r2SCAN+U run on Cd2MnI6 (space group Pm) finished: density = 5.09 g/cm³, energy above competing phases = 32 meV/atom
r²SCAN run on Sr-Ca-Pd compound SrCaPd (space group Pnma) finished: energy of formation = -0.49 eV/atom